First-principles data

VWTi2C4 (R-3m, No. 166)
functional: vdW-DF3-opt2
remark: doubtful: it includes the strain energy of another functional's geometry
formation enthalpy: -0.7 eV atom⁻¹

In4NP2As (P3m1, No. 156)
functional: mBEEF
remark: doubtful: it includes the strain energy of another functional's geometry
formation enthalpy: -0.1 eV atom⁻¹

Ru7Ge4 (Imm2, No. 44)
functional: BEEF-vdW
remark: doubtful: it includes the strain energy of another functional's geometry
formation enthalpy: 0.0 eV atom⁻¹

Ru2Co2Cu2AlGa (P4mm, No. 99)
functional: PET-OMat-S (machine-learned potential)
formation enthalpy: 0.0 eV atom⁻¹

USbTe (I4/mmm, No. 139)
functional: PBEsol
formation enthalpy: -0.4 eV atom⁻¹

CaYSe2 (R-3m)
functional: SevenNet-l3i5 (machine-learned potential)
formation enthalpy: -1.9 eV atom⁻¹

Ti2V4MoWGe4 (Cm, No. 8)
functional: AM05
remark: doubtful: it includes the strain energy of another functional's geometry
formation enthalpy: -0.2 eV atom⁻¹

HfZrTaSe6 (R3, No. 146)
functional: r2SCAN+D3(BJ)
formation enthalpy: -1.3 eV atom⁻¹

MnIr2In4 (R-3m, No. 166)
functional: vdW-DF-cx
remark: not the ground state; doubtful: it includes the strain energy of another functional's geometry
formation enthalpy: 0.0 eV atom⁻¹

WTlCl6 (F-43m, No. 216)
functional: LDA
formation enthalpy: -1.1 eV atom⁻¹

Zn2Ta3O8 (C2/m)
functional: MACE-MPA-0 (machine-learned potential)
formation enthalpy: -2.3 eV atom⁻¹

HfTi2VO8 (C222, No. 21)
functional: LDA
remark: doubtful: it includes the strain energy of another functional's geometry
formation enthalpy: -3.3 eV atom⁻¹

Hg4CdSe2Te3 (R3m, No. 160)
functional: rSCAN
remark: doubtful: it includes the strain energy of another functional's geometry
formation enthalpy: -0.3 eV atom⁻¹

AlInCl6 (C2/c, No. 15)
functional: rev-vdW-DF2
formation enthalpy: -1.5 eV atom⁻¹

Mg4Ta2O9 (P-3, No. 147)
functional: MACE-MPA-0 (machine-learned potential)
remark: doubtful
formation enthalpy: -2.8 eV atom⁻¹

SrY4Ag5 (P4/mmm, No. 123)
functional: PET-OMat-S (machine-learned potential)
formation enthalpy: -0.3 eV atom⁻¹

TiPd3Si5 (Imm2, No. 44)
functional: LAK
remark: doubtful: it includes the strain energy of another functional's geometry
formation enthalpy: -0.1 eV atom⁻¹

In3AlAs4 (Pm, No. 6), ordering with P1 symmetry, 42% of pairs unlike
functional: MACE-MPA-0 (machine-learned potential)
formation enthalpy: -0.3 eV atom⁻¹

BaZn2O3 (Immm)
functional: vdW-DF-cx
formation enthalpy: -2.1 eV atom⁻¹

orthorhombic Cu2GeSe3 (Imm2, No. 44)
functional: AM05
formation enthalpy: -0.1 eV atom⁻¹
expt.: formation enthalpy -173.9 kJ/mol (298 K, EMF)

HfRh4In2Si (P4/mmm, No. 123)
functional: r2SCAN+SOC
remark: doubtful: it includes the strain energy of another functional's geometry
formation enthalpy: -0.6 eV atom⁻¹

Rb2TaBr6 (Fm-3m, No. 225)
functional: LAK
remark: doubtful: it includes the strain energy of another functional's geometry
formation enthalpy: -1.6 eV atom⁻¹

SnBiTe3 (P21/m, No. 11)
functional: r2SCAN
formation enthalpy: -0.2 eV atom⁻¹

W2MnPd9 (P4/mmm, No. 123)
functional: HSE06
formation enthalpy: -0.2 eV atom⁻¹